Calculated properties

We ran CCSD(T)//PBE0-D3(BJ) on the gas-phase reaction [CuH]2 → 2 CuH (remark: not checked against measurements) and found that its reaction enthalpy for dissociation at 298 K is 140.1 kJ/mol.